Calculated properties

According to r2SCAN+rVV10, the reaction [C8H19O3P]* + Mo(CO)6 → [C8H19O3P]Mo(CO)5* + CO at a full inhibitor layer of octylphosphonic acid (bound by OctPO3H2 → PC8H18O3* + ½ H2; 5.4 per nm²) on clean W(110) (in-plane cell area 1.48 nm²) (remark: not checked against measurements; from a constrained structure, not a true saddle) has an apparent activation energy relative to the separated reactants of 6.53 eV and a surface reaction barrier starting from the adsorbed state of 7.04 eV.